| formula | space group | method | modulus of rigidity (G) [GPa] | tensile modulus [GPa] |
|---|---|---|---|---|
| 2H-AlAuO2 | P63/mmc | r2SCAN+U+rVV10 | 78 | 206 |